First-principles data

Crystal, Space group, Functional, Result
Ba₆N₃Br₂Cl, P3̄m1, r²SCAN+rVV10, per-atom electron population of the occupied Ba(5p) states 6.0; occupied Ba 5p band centre relative to the VBM -12.62 eV; per-atom electron population of the occupied N(2p) states 4.8; occupied N 2p band centre relative to the VBM -0.50 eV; per-atom electron population of the occupied Br(4p) states 5.7; occupied Br 4p band centre relative to the VBM -4.15 eV
RhPt6Cu5, Immm, r²SCAN, per-atom electron population of the occupied Rh(4d) states 8.2; centroid of the occupied Rh 4d PDOS (E_F = 0) -2.72 eV; per-atom electron population of the occupied Pt(5d) states 9.1; centroid of the occupied Pt 5d PDOS (E_F = 0) -3.28 eV; per-atom electron population of the occupied Cu(3d) states 9.7; centroid of the occupied Cu 3d PDOS (E_F = 0) -2.47 eV
LuPt₂B, P6₂22, r²SCAN, per-atom electron population of the occupied Lu(5d) states 2.1; centroid of the occupied Lu 5d PDOS (E_F = 0) -3.38 eV; per-atom electron population of the occupied Lu(4f) states 14; centroid of the occupied Lu 4f PDOS (E_F = 0) -5.05 eV; per-atom electron population of the occupied Pt(5d) states 8.8; centroid of the occupied Pt 5d PDOS (E_F = 0) -4.10 eV
Ba2NpTaO6, C2/m, r²SCAN+U, per-atom electron population of the occupied Ba(5p) states 5.9; occupied Ba 5p band centre relative to the VBM -13.79 eV; per-atom electron population of the occupied Np(6d) states 1.3; occupied Np 6d band centre relative to the VBM -5.26 eV; per-atom electron population of the occupied Np(5f) states 4.2; occupied Np 5f band centre relative to the VBM -0.47 eV
Rb₂Cu₂CrTe₄, C2/m, r²SCAN+rVV10, per-atom electron population of the occupied Rb(4p) states 6.0; centroid of the occupied Rb 4p PDOS (E_F = 0) -11.73 eV; per-atom electron population of the occupied Cu(3d) states 9.8; centroid of the occupied Cu 3d PDOS (E_F = 0) -2.44 eV; per-atom electron population of the occupied Cr(3d) states 4.8; centroid of the occupied Cr 3d PDOS (E_F = 0) -2.08 eV
GdCuSn, P6₃mc, r²SCAN, per-atom electron population of the occupied Gd(5d) states 2.3; centroid of the occupied Gd 5d PDOS (E_F = 0) -2.57 eV; per-atom electron population of the occupied Gd(4f) states 7.0; centroid of the occupied Gd 4f PDOS (E_F = 0) -5.63 eV; per-atom electron population of the occupied Cu(3d) states 9.7; centroid of the occupied Cu 3d PDOS (E_F = 0) -3.28 eV
PbAc₂Br₂, R3̄m, r²SCAN+rVV10, per-atom electron population of the occupied Pb(6s) states 1.4; occupied Pb 6s band centre relative to the VBM -7.77 eV; per-atom electron population of the occupied Pb(6p) states 3.1; occupied Pb 6p band centre relative to the VBM -0.85 eV; per-atom electron population of the occupied Ac(6d) states 1.7; per-atom electron population of the occupied Ac(5f) states 0.3
Y₂IrCu, P2₁/m, r²SCAN, per-atom electron population of the occupied Y(4d) states 2.0; centroid of the occupied Y 4d PDOS (E_F = 0) -2.34 eV; per-atom electron population of the occupied Ir(5d) states 8.2; centroid of the occupied Ir 5d PDOS (E_F = 0) -2.57 eV; per-atom electron population of the occupied Cu(3d) states 9.7; centroid of the occupied Cu 3d PDOS (E_F = 0) -3.27 eV
Sc₂BiSe, R3̄m, r²SCAN, per-atom electron population of the occupied Se(4p) states 4.8; centroid of the occupied Se 4p PDOS (E_F = 0) -5.17 eV
Pd₅Ag₄Au, P4/mmm, r²SCAN, per-atom electron population of the occupied Pd(4d) states 9.5; centroid of the occupied Pd 4d PDOS (E_F = 0) -1.99 eV; per-atom electron population of the occupied Ag(4d) states 9.8; centroid of the occupied Ag 4d PDOS (E_F = 0) -4.31 eV; per-atom electron population of the occupied Au(5d) states 9.7; centroid of the occupied Au 5d PDOS (E_F = 0) -4.07 eV
Zn₉GaAl₂, P4/mmm, r²SCAN, per-atom electron population of the occupied Zn(3d) states 10; centroid of the occupied Zn 3d PDOS (E_F = 0) -7.92 eV; per-atom electron population of the occupied Ga(4s) states 1.7; centroid of the occupied Ga 4s PDOS (E_F = 0) -6.54 eV; per-atom electron population of the occupied Ga(4p) states 3.3; centroid of the occupied Ga 4p PDOS (E_F = 0) -4.05 eV
NbSiTe, P4/nmm, r²SCAN+rVV10, per-atom electron population of the occupied Nb(4d) states 4.4; centroid of the occupied Nb 4d PDOS (E_F = 0) -2.85 eV; per-atom electron population of the occupied Si(3p) states 2.7; per-atom electron population of the occupied Te(5s) states 1.8; centroid of the occupied Te 5s PDOS (E_F = 0) -11.83 eV; per-atom electron population of the occupied Te(5p) states 4.2
Mg4Ag5Ga2, P2/m, r²SCAN, per-atom electron population of the occupied Ag(4d) states 9.9; centroid of the occupied Ag 4d PDOS (E_F = 0) -5.25 eV; per-atom electron population of the occupied Ga(4s) states 1.4; centroid of the occupied Ga 4s PDOS (E_F = 0) -6.59 eV; per-atom electron population of the occupied Ga(4p) states 3.0; centroid of the occupied Ga 4p PDOS (E_F = 0) -3.44 eV
BiNb₃(PO₄)₆, R3, r²SCAN, per-atom electron population of the occupied Bi(6s) states 1.9; occupied Bi 6s band centre relative to the VBM -6.96 eV; per-atom electron population of the occupied Bi(6p) states 1.1; occupied Bi 6p band centre relative to the VBM -5.01 eV; per-atom electron population of the occupied Nb(4d) states 2.5; occupied Nb 4d band centre relative to the VBM -5.11 eV
CuAs₂O₆, C2/m, r²SCAN+U, per-atom electron population of the occupied O(2p) states 5.0; occupied O 2p band centre relative to the VBM -2.93 eV
Ti₂CrCoRh₂Al₂, P4̄m2, r²SCAN, per-atom electron population of the occupied Rh(4d) states 8.3; centroid of the occupied Rh 4d PDOS (E_F = 0) -3.53 eV; per-atom electron population of the occupied Al(3p) states 2.5; centroid of the occupied Al 3p PDOS (E_F = 0) -3.43 eV
K₂S₂O₇, C2/c, r²SCAN, per-atom electron population of the occupied K(3p) states 6.0; occupied K 3p band centre relative to the VBM -10.63 eV; per-atom electron population of the occupied S(3p) states 1.3; occupied S 3p band centre relative to the VBM -6.05 eV; per-atom electron population of the occupied O(2p) states 4.9; occupied O 2p band centre relative to the VBM -2.64 eV
MnAsO₄, Cmmm, r²SCAN+U, per-atom electron population of the occupied O(2p) states 5.0; occupied O 2p band centre relative to the VBM -3.47 eV
C₁₂H₈AgAsF₆N₄S, P1̄, r²SCAN+rVV10, per-atom electron population of the occupied Ag(4d) states 9.8; occupied Ag 4d band centre relative to the VBM -2.17 eV; per-atom electron population of the occupied C(2p) states 2.6; occupied C 2p band centre relative to the VBM -5.82 eV; per-atom electron population of the occupied As(4s) states 0.6; occupied As 4s band centre relative to the VBM -12.25 eV
Cs₂NbI₄F₂, I4/mmm, r²SCAN+rVV10, per-atom electron population of the occupied F(2p) states 5.5; occupied F 2p band centre relative to the VBM -5.61 eV
Zr₈CO₃, C2/m, r²SCAN, per-atom electron population of the occupied Zr(4d) states 2.8; centroid of the occupied Zr 4d PDOS (E_F = 0) -1.80 eV; per-atom electron population of the occupied C(2p) states 3.3; centroid of the occupied C 2p PDOS (E_F = 0) -3.52 eV; per-atom electron population of the occupied O(2p) states 4.9; centroid of the occupied O 2p PDOS (E_F = 0) -6.76 eV
C₈H₈N₄S, P1̄, r²SCAN+rVV10, per-atom electron population of the occupied S(3p) states 4.4; occupied S 3p band centre relative to the VBM -1.66 eV
KCa₃RhO₆, R3̄c, r²SCAN, per-atom electron population of the occupied K(3p) states 5.9; occupied K 3p band centre relative to the VBM -12.42 eV; per-atom electron population of the occupied Rh(4d) states 6.7; occupied Rh 4d band centre relative to the VBM -4.35 eV; per-atom electron population of the occupied O(2p) states 5.1; occupied O 2p band centre relative to the VBM -2.54 eV
Sc₃Fe₄Ge₂Si₂, Immm, r²SCAN, per-atom electron population of the occupied Ge(4p) states 3.3; centroid of the occupied Ge 4p PDOS (E_F = 0) -2.95 eV; per-atom electron population of the occupied Si(3p) states 3.3; centroid of the occupied Si 3p PDOS (E_F = 0) -3.57 eV